First-principles data

## CaSc2Se4Y in P2/m
r2SCAN results
mean Bader basin volume (Ca): 13.2 Å³
mean Bader basin volume (Y): 16.1 Å³
mean Bader basin volume (Sc): 11.9 Å³
mean Bader basin volume (Se): 31.6 Å³

## CoLaY3 in C2/m
r2SCAN results
mean Bader basin volume (La): 33.1 Å³
mean Bader basin volume (Y): 28.1 Å³
mean Bader basin volume (Co): 31.0 Å³

## AsSc3 in Cmcm
r2SCAN results
mean Bader basin volume (Sc): 18.2 Å³
mean Bader basin volume (As): 31.6 Å³

## Cl5OTl2W in I4mm
r²SCAN+U+rVV10 results
mean Bader basin volume (Tl): 29.6 Å³
mean Bader basin volume (W): 11.5 Å³
mean Bader basin volume (O): 18.2 Å³
mean Bader basin volume (Cl): 27.1 Å³

## CdI6In4 in P4/mnc
r²SCAN+rVV10 results
mean Bader basin volume (Cd): 18.3 Å³
mean Bader basin volume (In): 29.3 Å³
mean Bader basin volume (I): 42.6 Å³

## Fr3Hg2Cl2F5 in I4/mmm
r²SCAN+rVV10 results
mean Bader basin volume (Fr): 36.8 Å³
mean Bader basin volume (Hg): 18.1 Å³
mean Bader basin volume (Cl): 32.2 Å³
mean Bader basin volume (F): 14.7 Å³

## FeO6Sr3Y in R-3c
r²SCAN+U results
mean Bader basin volume (Sr): 16.4 Å³
mean Bader basin volume (Fe): 7.6 Å³
mean Bader basin volume (Y): 13.0 Å³
mean Bader basin volume (O): 14.6 Å³

## BaPRh2Sn in I4mm
r2SCAN results
mean Bader basin volume (Ba): 27.4 Å³
mean Bader basin volume (Rh): 19.0 Å³
mean Bader basin volume (Sn): 28.6 Å³
mean Bader basin volume (P): 19.5 Å³

## Ca2Zn(BO3)2 in C2/m
r2SCAN results
mean Bader basin volume (Ca): 11.5 Å³
mean Bader basin volume (Zn): 8.5 Å³
mean Bader basin volume (B): 1.5 Å³
mean Bader basin volume (O): 13.4 Å³

## Sr3SbO6 in R-3
r2SCAN results
mean Bader basin volume (Sr): 17.8 Å³
mean Bader basin volume (Sb): 9.1 Å³
mean Bader basin volume (O): 17.3 Å³

## Ba2Pd in Pnma
r2SCAN results
mean Bader basin volume (Ba): 34.1 Å³
mean Bader basin volume (Pd): 45.6 Å³

## Tl7SbH12 in Pm
r2SCAN results
mean Bader basin volume (Tl): 36.2 Å³
mean Bader basin volume (Sb): 33.3 Å³
mean Bader basin volume (H): 11.0 Å³

## Sn2Y in Cmcm
r2SCAN results
mean Bader basin volume (Y): 17.2 Å³
mean Bader basin volume (Sn): 31.0 Å³

## AgEuRaS3 in C2/m
r²SCAN+rVV10 results
mean Bader basin volume (Ag): 21.1 Å³
mean Bader basin volume (Ra): 29.7 Å³
mean Bader basin volume (Eu): 18.1 Å³
mean Bader basin volume (S): 28.9 Å³

## Ni3Pt in P63/mmc
r2SCAN results
mean Bader basin volume (Ni): 10.3 Å³
mean Bader basin volume (Pt): 16.9 Å³

## Ge6Mo2Ti in C222
r2SCAN results
mean Bader basin volume (Ti): 10.2 Å³
mean Bader basin volume (Mo): 15.5 Å³
mean Bader basin volume (Ge): 16.0 Å³

## LuPuO4 in P4/mmm
r²SCAN+U results
mean Bader basin volume (Lu): 11.3 Å³
mean Bader basin volume (Pu): 14.0 Å³
mean Bader basin volume (O): 11.9 Å³

## PdSSe in P3m1
r²SCAN+rVV10 results
mean Bader basin volume (Pd): 15.0 Å³
mean Bader basin volume (Se): 21.0 Å³
mean Bader basin volume (S): 19.6 Å³

## Pb2Rb2Te3 in C2/c
r²SCAN+rVV10 results
mean Bader basin volume (Rb): 30.8 Å³
mean Bader basin volume (Pb): 31.2 Å³
mean Bader basin volume (Te): 51.7 Å³

## C32H36Al2Cl2CrN2S2 in P-1
r²SCAN+rVV10 results
mean Bader basin volume (Cl): 29.3 Å³

## Co2RhW in Cmcm
r2SCAN results
mean Bader basin volume (W): 13.4 Å³
mean Bader basin volume (Co): 10.7 Å³
mean Bader basin volume (Rh): 15.1 Å³

## TmPtGe in Pnma
r2SCAN results
mean Bader basin volume (Tm): 14.6 Å³
mean Bader basin volume (Pt): 24.3 Å³
mean Bader basin volume (Ge): 17.2 Å³

## Cs2O8P2Th in I41/amd
r2SCAN results
mean Bader basin volume (Cs): 34.4 Å³
mean Bader basin volume (Th): 17.4 Å³
mean Bader basin volume (P): 2.8 Å³
mean Bader basin volume (O): 16.4 Å³

## Bi2I9Tl3 in P21/c
r²SCAN+rVV10 results
mean Bader basin volume (Tl): 32.1 Å³
mean Bader basin volume (Bi): 24.7 Å³
mean Bader basin volume (I): 47.7 Å³

## PS3Sc6Se2 in C2/m
r2SCAN results
mean Bader basin volume (Sc): 11.0 Å³
mean Bader basin volume (P): 27.0 Å³
mean Bader basin volume (Se): 28.3 Å³
mean Bader basin volume (S): 25.3 Å³

## C9H10BF4NO2 in P-1
r²SCAN+rVV10 results
mean Bader basin volume (C): 10.0 Å³
mean Bader basin volume (H): 4.5 Å³
mean Bader basin volume (B): 1.0 Å³
mean Bader basin volume (O): 17.6 Å³
mean Bader basin volume (N): 12.3 Å³
mean Bader basin volume (F): 15.7 Å³

## CuNb2Ni in P4/mmm
r2SCAN results
mean Bader basin volume (Nb): 14.6 Å³
mean Bader basin volume (Ni): 14.4 Å³
mean Bader basin volume (Cu): 14.0 Å³

## AgCuSe in Cm
r2SCAN results
mean Bader basin volume (Ag): 21.0 Å³
mean Bader basin volume (Cu): 14.6 Å³
mean Bader basin volume (Se): 25.4 Å³

## AgBa12Pt5 in C2/m
r²SCAN+rVV10 results
mean Bader basin volume (Ba): 46.0 Å³
mean Bader basin volume (Pt): 43.7 Å³
mean Bader basin volume (Ag): 47.7 Å³

## ZrFe2Si2 in I4/mmm
r2SCAN results
mean Bader basin volume (Zr): 13.9 Å³
mean Bader basin volume (Fe): 12.3 Å³
mean Bader basin volume (Si): 16.4 Å³

## ZrNbZn4 in F-43m
r2SCAN results
mean Bader basin volume (Zr): 15.4 Å³
mean Bader basin volume (Nb): 18.5 Å³
mean Bader basin volume (Zn): 15.0 Å³

## BaCaF4 in P4/mmm
r2SCAN results
mean Bader basin volume (Ba): 23.2 Å³
mean Bader basin volume (Ca): 12.2 Å³
mean Bader basin volume (F): 15.5 Å³